At the HSE12s level, SnAuRuEr in #119 (remark: doubtful: the cell and its end members may not have kept one structure) shows a mixing energy relative to ErAu$_{2}$Sn and ErRu$_{2}$Sn in the Fm$\bar{3}$m structure of 218.9 meV per atom. According to PET-OMat-S (machine-learned potential), Er2RuAu3Sn2 in P-4m2 (remark: doubtful: the cell and its end members may not have kept one structure) has a mixing energy relative to ErAu$_{2}$Sn and ErRu$_{2}$Sn in the Fm$\bar{3}$m structure of 114.8 meV per atom.